When Se1 Te1 Zr1 in P3m1 is calculated with r²SCAN+D4, the net magnetic moment μ is 0.0 μ_B/atom.
We ran r²SCAN+rVV10 on Cs3 In1 Sb2 in C2/m and found that its volume per atom is 44 A^3/atom.